We ran r2SCAN+rVV10 on a free-standing (011) film of 8 cation layers cut from monoclinic (P21/c) HfO2 (with 3 × (O replaced by 2 F) on each face per 37 Å² cell) (remark: not checked against measurements; the k-mesh can miss a band edge) and found that its electron affinity (from the bulk band edge, mean of both faces) is 5.20 eV. We ran r2SCAN with semicore states on an O atom (bonded to 2 In and 2 Zn at 2.00 to 2.27 Å) in a-In–Ga–Zn–O with cation ratio In:Ga:Zn = 1:3:6 (sample 2, generated by quenching, no defect introduced) (remark: such values missed their lab check; a learned potential made the glass; the sign means little, as η is near 1) and found that its quadrupole coupling C_Q of ¹⁷O is -1.93 MHz. When the etch step (*O)3Si(OCH3) + HF(g) + H2O(g) → (*O)3SiF + CH3OH(g) + H2O(g) (HF replacing OCH3, with H2O as the proton's relay) on single-silanol-terminated (101) surface of α-cristobalite SiO$_2$ with a hydroxyl density of 4.9 nm⁻² (1.63 nm² supercell) is calculated with r2SCAN+rVV10, the length of the new Si-F bond in the product is 1.57 Å. When gas-phase dissociative attachment (e + Cu(NH$_3$) → NH$_3$ + Cu⁻) is calculated with B2GP-PLYP-D3(BJ)//ωB97X-D3(BJ) (remark: not checked against measurements), the thermochemical threshold energy at 0 K is -0.55 eV. We ran optB88-vdW//rev-vdW-DF2 on the decomposition of surface-bound AlHI$_2$ to surface-bound AlHI and iodine adatom on Mo(110) (remark: this method puts whole depositions too far uphill; a bond is so stretched that an adsorbate may be little more than its pieces; an adsorbate has partly split) and found that its reaction energy (each species adsorbed separately) is -0.18 eV. When the reaction Ru(cymene)(chd)* → Ru(chd)* + cymene* on Ru(0001) precovered with 0.6 cymene per nm² (1.59 nm² cell, chd: 1,3-cyclohexadiene, cymene: p-cymene) is calculated with r2SCAN+rVV10//rev-vdW-DF2 (remark: the same calculation in rev-vdW-DF2 missed its lab check on clean surfaces' barriers; the barrier may be too high, as the path starts above the reactants' lowest state), the activation barrier from the adsorbed reactant is 0.99 eV. When the reaction C4H12NSi* + H2O → C4H13NOSi + H* at a full inhibitor layer of bis(dimethylamino)dimethylsilane (bound by SiMe2(NMe2)2 + H* → SiC4H12N* + C2H7N; 2.0 per nm²) on β-Si3N4(0001) with 6.0 OH and 6.0 NH per nm² (1.50 nm² cell, gas at 10 Pa) is calculated with transition-state theory on rev-vdW-DF2//r2SCAN+rVV10 (remark: r2SCAN+rVV10 missed its lab check on layers' densities and losses; the slab has a lower form), the log10 of the net rate per site in s⁻¹, ignoring competing reactions (150 °C) is -13.3, the log10 of the net rate per site in s⁻¹, ignoring competing reactions (250 °C) is -10.9, the log10 of the net rate per site in s⁻¹, ignoring competing reactions (350 °C) is -9.3 and the log10 of the net rate per site in s⁻¹, ignoring competing reactions (450 °C) is -8.1. When the aqueous conversion of [Cu(HO2)3(H2O)]⁻ (square planar, doublet, ligand bound by 3 O, protonated at O ×3) to [Cu(HO2)2(H2O2)(OH)(H2O)]⁻ (square pyramidal, doublet, ligand bound by 2 O and 1 OH, protonated at O ×3 and coordinated O) (balanced by liquid water; ligand, in any protonation state: peroxide) is calculated with ωB97M-V/SMD//B3LYP-D4 with no outer waters (remark: not checked against measurements), the standard Gibbs energy change at 25 °C is 23.4 kJ/mol. When a Zn atom (bonded to 4 O; 2.56 Å from the defect) at interstitial H (charge -1; as a hydroxyl; nearest metals In at 2.4 Å, Zn at 2.5 Å, Zn at 2.6 Å, Zn at 2.8 Å and Zn at 2.9 Å) in a-In-Zn-O (cation ratio In:Zn = 1:3) is calculated with r2SCAN (remark: such values missed their lab check; a learned potential made the glass; it may ionize in a larger cell; metals trap two of the electrons, and in HSE06 such forms are almost never as stable as charge +1; includes a lasting rearrangement of the glass), the quadrupole coupling C_Q of ⁶⁷Zn is 21.6 MHz and the field-gradient asymmetry η is 0.86. We ran r2SCAN on an O atom (bonded to 1 In and 2 Ga; 3.10 Å from the defect) at interstitial H (charge -1; as H on metal; nearest metals In at 1.7 Å, Ga at 3.1 Å, Ga at 3.5 Å, Zn at 3.7 Å and Ga at 3.7 Å) in low-density a-InGaZnO$_4$ (ρ = 5.24 g/cm³) (remark: not checked against measurements; a learned potential made the glass; usually not the lowest form at this charge; without the cell's charged background, about 0.2 eV higher per unit of positive charge; with the core hole its sign may differ) and found that its initial-state O 1s binding-energy shift (relative to its element's mean in the defect-free film) is 0.49 eV and its initial-state O 1s binding-energy shift (relative to the same atom without the defect) is 0.19 eV. When a substitutional B impurity at the Ga site complexed with the Ga vacancy (B$_\text{Ga}$–V$_\text{Ga}$) in wurtzite GaN (μ$_{tot}$(q = +1) = 2 μB, μ$_{tot}$(q = 0) = 3 μB) is calculated with DD-r2SCAN (remark: the same atoms are lower as another defect; may be a broken-symmetry spin state; the spin is unsure; other motions may carry the capture; such barriers missed their lab check, and real ones can be far lower), the Marcus capture barrier (electron capture at charge +1) is 2.08 eV. When the step in which adsorbed WCl$_5$ and adsorbed SiI$_3$ react to give adsorbed WCl$_4$ and adsorbed SiClI$_3$ on Si-terminated tetragonal WSi$_2$(112) is calculated with optB88-vdW//rev-vdW-DF2 (remark: the same calculation in rev-vdW-DF2 missed its lab check; a much lower path may exist; a reactant or product has no intact minimum; further bonds break past the saddle), the activation barrier from the separately adsorbed reactants is 1.19 eV. When an O atom (bonded to 1 In and 3 Zn; 3.55 Å from the defect) at interstitial H (charge -1; as a hydroxyl; nearest metals Ga at 2.4 Å, Zn at 2.5 Å, Zn at 2.5 Å, In at 2.5 Å and Zn at 2.6 Å) in amorphous In-Ga-Zn oxide (In:Ga:Zn = 2:1:3) is calculated with r2SCAN (remark: not checked against measurements; a learned potential made the glass; it may ionize in a larger cell; metals trap two of the electrons, and in HSE06 such forms are almost never as stable as charge +1; includes a lasting rearrangement of the glass; without the cell's charged background, about 0.2 eV higher per unit of positive charge; with the core hole its sign may differ), the initial-state O 1s binding-energy shift (relative to its element's mean in the defect-free film) is -0.12 eV and the initial-state O 1s binding-energy shift (relative to the same atom without the defect) is 0.16 eV. When a free-standing (101) film of 6 cation layers cut from tetragonal (P42/nmc) ZrO2 (indexed on a 3.6 × 3.6 × 5.2 Å cell, bare) is calculated with r2SCAN on r2SCAN+rVV10 geometries (remark: not checked against measurements), the surface energy (mean of both faces) is 1.24 J/m2, the energy relative to the bulk monoclinic (P21/c) phase is 373.1 meV per cation, the energy of the crystal that it was cut from relative to the bulk monoclinic (P21/c) phase is 79.8 meV per cation and the magnitude of the difference between its faces' vacuum levels is 0.00 eV. We ran HSE06 on a substitutional N impurity at the O site complexed with interstitial H (N$_\text{O}$–H$_\text{i}$) in MgO in Fm-3m (lowest-energy configuration for each charge state) (remark: the supercell may bias an open shell's anisotropy; not checked against measurements) and found that its change in formation energy at a hydrostatic volume change of -1.5% (charge +1, Fermi level at the valence band top) is 102 meV, its change in formation energy at a hydrostatic volume change of +1.5% (charge +1, Fermi level at the valence band top) is -100 meV, its change in formation energy at -2% biaxial strain in the (001) plane in the most favourable orientation (charge +1, Fermi level at the valence band top) is 217 meV, its change in formation energy at +2% biaxial strain in the (001) plane in the most favourable orientation (charge +1, Fermi level at the valence band top) is -174 meV, its change in formation energy at -1% strain under uniaxial stress along [110] in the most favourable orientation (charge +1, Fermi level at the valence band top) is 40 meV and its change in formation energy at +1% strain under uniaxial stress along [110] in the most favourable orientation (charge +1, Fermi level at the valence band top) is -20 meV. We ran harmonic transition-state theory on rev-vdW-DF2 on the reaction Rh(CH2CHCH2)3* → Rh(CH2CHCH2)2(CH2CHCH)* + H* on Rh(111) precovered with 5.7 NH per nm² (1.57 nm² cell) (remark: this method missed its lab check on clean surfaces' barriers; the barrier may be too low, as DFT didn't follow the whole path; any barrier to entering the layer is left out; DFT didn't follow the whole path; may be too fast, as any rise to the separated fragments isn't counted) and found that its log10 of the reaction probability per collision from the gas (300 °C, if the layer doesn't block it) is -5.8.